Computed values

Task: estimate the r2SCAN+U+rVV10 result for CsHg2MnI8 (P-1).
Answer: I 5p orbital occupancy per atom 5.4 and normalized first moment of the occupied I 5p projected density of states about E_F -1.59 eV

Q: What does r²SCAN give for NiRhAs6 (C2/m)?
A: The Ni 3d orbital occupancy per atom is 8.8, the normalized first moment of the occupied Ni 3d projected density of states about E_F is -3.04 eV, the Rh 4d orbital occupancy per atom is 8.2, the normalized first moment of the occupied Rh 4d projected density of states about E_F is -3.63 eV, the As 4s orbital occupancy per atom is 1.7 and the normalized first moment of the occupied As 4s projected density of states about E_F is -11.59 eV.